At the DD-RSH-CAM level, the point defect K_{i} in ceria (CeO2) (space group Fm-3m) (remark: r2SCAN misplaces the host's 4f levels; a lower state may be missing; this method missed its lab check) shows a transition level above valence band (+1/0) of 3.36 eV and a transition level below conduction band (+1/0) of 1.78 eV.
At the DD-r2SCAN level, Ge on Y's site next to N on O's site in cubic Y2O3 (space group Ia-3) (in its lowest form at each charge) (remark: its two charges lie on unlike sites or axes; not checked against measurements) shows a transition level above valence band (0/-2) of 5.04 eV, a pressure coefficient of the transition level's height above the valence band (0/-2) of 65 meV/GPa and a pressure coefficient of the transition level's depth below the conduction band (0/-2) of -36 meV/GPa.
At the r2SCAN level, an extra Ir atom in amorphous SiO2 of low density (mean over cells' lowest sites) (remark: not checked against measurements; the glass is a bond-switching model) shows a transition level above valence band (+2/+1) of 1.01 eV, a transition level above valence band (+1/0) of 1.97 eV and a transition level above valence band (0/-1) of 4.48 eV.
According to r2SCAN+rVV10, Hf-for-B substitution in a suspended h-BN monolayer (remark: such values missed their lab check) has a transition level above valence band (+1/0) of 1.40 eV and a transition level relative to the vacuum level (+1/0) of -4.64 eV.
At the r2SCAN level, Ga on Mg's site next to interstitial H in MgO (space group Fm-3m) (in its lowest form at each charge) (remark: the pair may not be bound; not checked against measurements) shows a transition level above valence band (+2/0) of 3.28 eV, a pressure coefficient of the transition level's height above the valence band (+2/0) of 18 meV/GPa and a pressure coefficient of the transition level's depth below the conduction band (+2/0) of 43 meV/GPa.
At the HSE06 level, Ga on Sn's site next to Sb on Sn's site in rutile SnO2 (space group P42/mnm) (in its lowest form at each charge) (remark: not checked against measurements) shows a transition level above valence band (+1/0) of 0.37 eV, a pressure coefficient of the transition level's height above the valence band (+1/0) of -7 meV/GPa and a pressure coefficient of the transition level's depth below the conduction band (+1/0) of 62 meV/GPa.
At the HSE06 level, K on Ga's site in β-Ga2O3 (space group C2/m) (on the 4i site with 6 O neighbours at a mean 2.00 Å) (remark: the host's gap may be too narrow) shows a transition level above valence band (0/-1) of 1.34 eV and a transition level below conduction band (0/-1) of 2.86 eV.
At the G0W0@r2SCAN + r2SCAN relaxation energies level, the point defect Rh_{Nb} in B-niobium pentoxide (space group C2/c) (remark: less sure for a partly filled d or f shell; a charge may not be stable; the host's gap is unsure; not converged with the cell's size; not checked against measurements) shows a transition level above valence band (-1/-2) of 2.00 eV.
At the G0W0@r2SCAN + r2SCAN+rVV10 relaxation energies level, the point defect P_{i} in Ge4SeS3 (space group P-1) (alloy with ordered site occupancies) (remark: a lower state may be missing; a charge may not be stable; not converged with the cell's size; not checked against measurements) shows a transition level above valence band (+3/+1) of 0.17 eV.
At the r2SCAN with HSE06 band edges level, the point defect S_{O} in antiferroelectric lead zirconate (4f site, 2 × Zr at mean 2.05 Å) (remark: a charge may not be stable; a lower state may be missing; the host's gap is unsure; the carriers probably lie mostly on the host's atoms) shows a transition level above valence band (0/-2) of 3.72 eV and a transition level below conduction band (0/-2) of 0.14 eV.
According to HISS, the Al_{Si}–Si_{C} complex in 4H-silicon carbide (on the quasi-cubic site of C and the quasi-cubic site of Si, net spin 0 μB at charge +1 and 1 μB at charge 0) (remark: this method missed its lab check) has a transition level above valence band (+1/0) of 0.87 eV and a transition level below conduction band (+1/0) of 2.81 eV.
According to DD-RSH-CAM, the point defect Rh_{In} in InAl3P4 (space group P-43m) (alloy with ordered site occupancies) (remark: less sure for a partly filled d or f shell; a charge may not be stable) has a transition level above valence band (+2/+1) of 0.22 eV, a transition level below conduction band (+2/+1) of 2.33 eV, a transition level above valence band (-1/-2) of 2.46 eV and a transition level below conduction band (-1/-2) of 0.09 eV.